First-principles data

crystal & system & functional & remark & effective charge per metal atom averaged over the polar displacement [e] \\
\hline
an SnS-type monolayer of PbSnSeTe (Sn and Te above, Pb and Se below) & relaxed from a polar start & r2SCAN & not checked against measurements & 5.4 \\